First-principles data

* a-In-Zn-O (cation ratio In:Zn = 2:1), O atom (bonded to 4 In; 3.10 Å from the defect) at interstitial H (charge +1; as a hydroxyl; nearest metals In at 2.6 Å, In at 2.6 Å, In at 2.6 Å, In at 2.7 Å and Zn at 2.8 Å): r2SCAN (remark: not checked against measurements; a learned potential made the glass; includes a lasting rearrangement of the glass; without the cell's charged background, about 0.2 eV higher per unit of positive charge; with the core hole its sign may differ) O 1s XPS binding energy shift (initial-state approximation) referenced to the mean of all O sites in the defect-free film 0.37 eV, O 1s binding energy shift in the initial-state approximation, relative to the same atom without the defect -0.15 eV
* beta-Si3N4 in P63/m, Ag on the Si site (Ag_Si), charge 0, spin 3/2, about Cs symmetry, nucleus: N with 2 Si at 1.73 Å and 1 Ag at 1.97 Å, with the most spin: HSE06 isotropic hyperfine parameter A_iso of ¹⁴N 17.5 MHz, dipolar hyperfine coupling T of ¹⁴N (A∥ = A_iso + 2T) -6.77 MHz, quadrupolar coupling constant CQ for nitrogen-14 -1.27 MHz, ηQ 0.70, net spin within the atom's Voronoi cell 0.758 electrons, PAW-sphere s spin population of the atom 0.028 electrons
* AlMo3 in Pm-3n, Ga on the Al site (Ga_Al): RPBE on r²SCAN geometries (remark: not checked against measurements) defect formation energy of dissolved Ga, chemical potentials fixed by bulk Ga and bulk Al 0.32 eV
* ordered Hf0.5Zr0.5O2 in Pc, Sc-Ga pair (Sc_Hf–Ga_Hf), polar orthorhombic phase, Hf and Zr in alternate (001) planes, charge -1, spin 1/2, about C1 symmetry, nucleus: Sc with 7 O at 2.05 to 2.41 Å, part of the defect, 2.41 Å from the atom with the most spin: HSE06 (remark: not checked against measurements; this charge is never the stable one; the sign means little, as η is near 1) ⁴⁵Sc quadrupolar coupling constant CQ 15.5 MHz, ηQ 0.92
* a-In–Ga–Zn–O with cation ratio In:Ga:Zn = 1:3:6, O atom (bonded to 1 Ga and 3 Zn; 3.28 Å from the defect) at interstitial H (charge +1; as a hydroxyl; nearest metals Zn at 2.4 Å, Zn at 2.4 Å, Zn at 2.5 Å, In at 2.8 Å and Ga at 2.8 Å): LAK on r²SCAN geometries (remark: such values missed their lab check; a learned potential made the glass; includes a lasting rearrangement of the glass) ¹⁷O QCC (C_Q) 2.57 MHz
* Mo(110) with no preadsorbed species, band of the symmetric Mo-N stretch of N bonded to two C and two Mo (mixed with the motion of the slab's own bonds; one mode per cell) at the reacting site before the step NMe2* + H* → HNMe2 (earlier: HNMe2 dissociates at a bond to H), 1.1 nm² cell: PBEsol (remark: not checked against measurements) infrared band strength per cell for out-of-plane polarisation 1.7 km/mol
* amorphous In-Ga-Zn oxide (In:Ga:Zn = 2:1:2), In atom (bonded to 5 O and 1 H; to 5 O without the defect; 1.96 Å from the defect) at an O vacancy with one H 3.5 Å away (charge -1; as H on metal; the missing O was bonded to 2 In and 1 Zn; the metals nearest to the vacant site are In at 1.6 Å, Zn at 1.7 Å, Zn at 1.8 Å, In at 3.6 Å and Zn at 4.0 Å): r2SCAN (remark: not checked against measurements; a learned potential made the glass; metals trap two of the electrons, and in HSE06 such forms are almost never as stable as charge +1; without the cell's charged background, about 0.2 eV higher per unit of positive charge; with the core hole its sign may differ) In 1s XPS binding energy shift (initial-state approximation) referenced to the mean of all In sites in the defect-free film 0.41 eV, In 1s binding energy shift in the initial-state approximation, relative to the same atom without the defect 0.10 eV
* amorphous In-Ga oxide (In:Ga = 2:1), O atom (bonded to 3 In and 1 Ga at 1.89 to 2.48 Å), defect-free, quenched sample 6: r²SCAN with semicore states (remark: such values missed their lab check; a learned potential made the glass) ¹⁷O QCC (C_Q) -3.35 MHz
* 3C-SiC (space group F-43m) doped with 1.5×10²¹ cm⁻³ Se occupying 3.12% of the Si sites, periodic array of neutral dopants, at the undoped r2SCAN lattice, site symmetry -43m, no spin-orbit coupling: TASK on r²SCAN geometries (remark: not checked against measurements; another form is close in energy, and other methods may prefer it) penetration of the Fermi level into the rigid conduction band of the undoped host filled with as many electrons 1.031 eV, Fermi-level DOS of the undoped crystal in the rigid-band approximation (RBA) at the same electron density n 5.2e+21 per eV per cm³
* HfO2(-111) (monoclinic, clean surface), surface O atom (bonded to 2 Hf, and to C of the adsorbate; 0.1 Å above the adsorbate-free surface's top heavy atom) beside intact adsorbed W(CO)6, coverage 0.76 per nm²: r²SCAN+rVV10 min. O-Hf bond distance 2.12 angstrom, maximum bond distance r_max(O–Hf) 2.28 angstrom, O–C bond length to the adsorbate 1.33 angstrom
* gas-phase ligand-exchange reaction WBr5 + SiH2Cl2 → WBr4Cl + SiH2BrCl: ωB97X-D3(BJ) ΔrS(298 K, 1 bar) 8.1 J/(mol K), ΔZPE of reaction 0.1 kJ/mol
* cubic SrTiO3 (Pm-3m) with Ta on 12.5% of the Ti sites (2.1×10²¹ cm⁻³), periodic array of neutral dopants, at the undoped r2SCAN lattice, no spin-orbit coupling: r2SCAN (remark: not checked against measurements; forms that distort the whole host were lower) rms electron–impurity matrix element times supercell volume at momentum transfer 0.80 Å⁻¹, 0.09 eV from the band edge 10 eV Å³
* an extra W atom in organosilicate glass (SiCOH) with CH2 as a quarter of its bridges, charge +3, Fermi level at mid-gap, mean over cells' lowest sites: r2SCAN (remark: not checked against measurements; the glass is a bond-switching model) formation energy in the W-rich limit (bulk W reference) 11.11 eV, E_sol (ref. free W atom) 3.19 eV
* Rh(acac)(CO)2(a) → Rh(CH3C(O)CHC(CH2)O)(CO)2(a) + H(a) over Rh(111) with 15.9 nm⁻² of preadsorbed Zn, 1.57 nm² cell, acac: acetylacetonate: harmonic transition-state theory on r²SCAN+rVV10//rev-vdW-DF2 (remark: the same calculation in rev-vdW-DF2 missed its lab check on clean surfaces' barriers; the slab's lower magnetic state isn't used; may be too fast, as any rise to the separated fragments isn't counted) log10(kf/s⁻¹) at 200 °C 0.4, log10(kf/s⁻¹) at 300 °C 2.4, log10(kf/s⁻¹) at 400 °C 3.8, log10 γ at 300 °C, γ = reaction probability per gas-surface collision -5.6
* reaction TiCpCl3* + SiH3* → TiCpCl2* + SiH3Cl* on Si/Ti-terminated Ti5Si3(0001): r²SCAN+rVV10//rev-vdW-DF2 (remark: the same calculation in rev-vdW-DF2 missed its lab check; run without spin, with rev-vdW-DF2's change with spin added; the program warned about an electronic state) activation energy relative to the separately adsorbed reactants 2.30 eV
* bare (110) surface of GaP, etch step *PH2 + *PH → *P + PH3(g) (PH3 forming from PH2 and a neighbouring PH; once the site has reacted with 3 HBr), 1.25 nm² cell: r²SCAN+rVV10 (remark: not checked against measurements; a better way to the gas may need less; the initial surface may have a lower form) largest forward energy span between any two states of the reaction profile, including desorption 2.20 eV
* reaction of RuCl4 with HBr to form RuBrCl3 and HCl in the gas phase: ωB97M-V//ωB97X-D3(BJ) (remark: this method missed its lab check on transition metals' reaction enthalpies; a ground state's spin is unsure) enthalpy of reaction at 298 K -17.7 kJ/mol, ΔrG(100 °C, 1 bar) -20.6 kJ/mol, ΔrG(200 °C, 1 bar) -21.3 kJ/mol, ΔrG(300 °C, 1 bar) -21.9 kJ/mol, ΔrG(400 °C, 1 bar) -22.5 kJ/mol
* 3-atom antimony cluster on oxygen-covered W(110) (1/2 monolayer, three-fold hollows, 2×1), lowest form found, unreacted with the surface: RPBE (remark: the same calculation in r2SCAN+rVV10 missed its lab check; a much lower form may have been missed) energy gain per atom on clustering of isolated adatoms (positive if clustering is favorable) -0.05 eV, single-atom removal energy, referenced to an isolated adatom on the surface -0.06 eV, energy released per atom on forming the adsorbed cluster from free gas-phase atoms (positive if exothermic) 2.61 eV
* Cu on Si's site near the interface of pseudomorphic Si0.75Ge0.25 on Si(001), 2.0 Å into the Si0.75Ge0.25 from interface 1, at a site bonded to 4 Si: HSE06 (remark: one site in one model) total spin moment in charge state -1 0.00 μB, nearest-neighbour distance of the Cu atom (Cu–Si), q = -1 2.289 angstrom, q_IAO(Cu), charge state -1 0.67 e
* bare (0001)-oriented ruthenium surface, surface Ru atom (bonded to 9 Ru, and to C and Zr of the adsorbate; 0.2 Å above the adsorbate-free surface's top heavy atom) beside intact adsorbed ZrCp(NMe2)3, coverage 0.99 per nm²: RPBE ΔSCF on r²SCAN+rVV10 geometries (remark: its lab check passed, but had no case like this; partly dissociated, with a bond stretched by over 18%) Ru 3d5/2 core-level binding energy relative to EF (calibrated against one experimental peak) 279.70 eV, Ru 3d5/2 core-level shift with respect to the substrate line -0.29 eV
* elementary step SiH2OC(CH3)(CHC(CH3)(O))* → acac* + SiH2* over the Co/Si-terminated CoSi2(110) slab, acac: acetylacetonate: rev-vdW-DF2 TS O···Si distance (bond cleavage) 2.55 angstrom, imaginary frequency of the transition state (magnitude, rigid slab) 130 cm^-1, net atomic Bader charges summed over the adsorbate in the transition state -1.79 e, change in forward activation energy on including zero-point energy -0.04 eV
* O/ZrN(100) (single adatom, bare surface): r²SCAN+rVV10 (remark: not checked against measurements; the program warned about an electronic state) adatom adsorption energy, E_ads = E(slab+atom) − E(slab) − E(atom) -6.474 eV
* Si–Ge bond cleavage in SiH3-GeH3 (SiGe cluster model) by OH⁻ and N(CH3)4⁺ in aqueous solution, 3 further explicit waters, etchant at 1 mol/L, its parts already together, associative path: ωB97M-V/C-PCM//B3LYP-D4 (remark: this method missed its lab check; no saddle was found, so a constrained structure stands in for it; in ωB97M-V/SMD it lies below a neighboring minimum, so is no barrier from that side) G_rel(TS2) at 25 °C (Si–Ge bond rupture, isolated reactants = 0) 5.5 kJ/mol
* MgO, Ti-F pair (Ti_Mg–F_O), in its lowest form at each charge: DD-r²SCAN (remark: the pair may not be bound; not checked against measurements) (+2/+1) double donor level above the valence band 5.19 eV, ∂(ε(+2/+1) − E_VBM)/∂P -2 meV/GPa, d(EC − ET)/dp, +2/+1 level 67 meV/GPa